{"compound": "Ni3PtO6", "space_group": "No. 146", "system": "(0001) biaxial strain, ε = +3%", "method": "AM05", "magnetic moment [μ_B/atom]": 0.00}
{"compound": "Cu4RuTi3", "space_group": "No. 123", "method": "OFR2", "magnetic moment [μ_B/atom]": 0.03}
{"compound": "Bi2CeLi3", "space_group": "No. 164", "system": "(10-10) biaxial strain, ε = +0.75%", "method": "hybrid DFT (HSE06)", "magnetic moment [μ_B/atom]": 0.17}
{"compound": "BiOsBa2O6", "space_group": "No. 148", "system": "uniaxially strained by -0.75% along [1-100]", "method": "DFT (PBEsol)", "remark": "not the ground state", "magnetic moment [μ_B/atom]": 0.30}
{"compound": "NiPt2Fe", "space_group": "No. 123", "method": "DFT (r2SCAN)", "magnetic moment [μ_B/atom]": 1.29}
{"compound": "GaAl2Cr6C3", "space_group": "No. 12", "method": "PBEsol+SOC", "magnetic moment [μ_B/atom]": 0.33}
{"compound": "AuPtRhMn", "space_group": "No. 47", "method": "DFT (r2SCAN)", "magnetic moment [μ_B/atom]": 0.00}
{"compound": "iron monoaluminide", "space_group": "No. 221", "method": "hybrid DFT (HSE06)", "magnetic moment [μ_B/atom]": 1.25}
{"compound": "Mn3Pt", "space_group": "R-3m", "method": "TM", "magnetic moment [μ_B/atom]": 0.63}
{"compound": "Mn2BaP2O", "space_group": "No. 123", "method": "AM05+U+SOC", "magnetic moment [μ_B/atom]": 0.00}
{"compound": "Co4Cr3Ge2", "space_group": "No. 164", "method": "PBEsol+SOC", "magnetic moment [μ_B/atom]": 0.77}
{"compound": "RuRb4O4", "space_group": "No. 12", "method": "WC", "magnetic moment [μ_B/atom]": 0.22}
{"compound": "CoNi3Al2", "space_group": "P2/m", "method": "HISS", "remark": "doubtful: it relaxed to a cell whose proportions differ from the given one's by over 8%", "magnetic moment [μ_B/atom]": 0.61}
{"compound": "FeAlSr6O2", "space_group": "No. 225", "system": "uniaxially strained by -1.5% along [111]", "method": "BEEF-vdW", "magnetic moment [μ_B/atom]": 0.10}
{"compound": "CoFeNb10", "space_group": "No. 139", "method": "r2SCAN+rVV10", "magnetic moment [μ_B/atom]": 0.13}
{"compound": "PtCo2Ti", "space_group": "No. 123", "system": "-2.25% biaxial (001) strain at constant perpendicular cell length", "method": "DFT (r2SCAN)", "remark": "doubtful", "magnetic moment [μ_B/atom]": 0.46}